Calculated properties

According to r²SCAN+rVV10, the etch step (*O)3Si(OH) + HF(g) + H2O(g) → (*O)2SiF(OH) + *OH + H2O(g) (HF breaking the Si-O back bond, with H2O as the proton's relay) on amorphous SiO2 surface bearing 1.4 free OH groups per square nanometer (at the Si that starts bonded to O at 1.62, O at 1.63, O at 1.65 and O at 1.66 Å, whose 1.66 Å bond breaks, 1.45 nm² cell) (remark: one patch of a glass that a learned potential made; one site of one small amorphous model; the surface is metastable, as it has a lower form; charges from the smooth valence density) has a Bader charge of the reacting Si atom at the transition state of 3.23 e and a Bader charge of the reacting F atom at the transition state of -0.81 e.